Calculations on a surface Zr atom (bonded to 6 O, and to S of the adsorbate; 1.1 Å below the adsorbate-free surface's top heavy atom) beside intact adsorbed H2S on bare (1̄11) surface of monoclinic ZrO₂ (areal coverage of 0.75 per square nanometer) with r2SCAN on r2SCAN+rVV10 geometries (remark: at best metastable, as a reacted form is lower) yield a Q_Bader of Zr (ground state) of 2.62 e and a Bader charge on core-ionised Zr, counting the hole's positive charge of 2.64 e.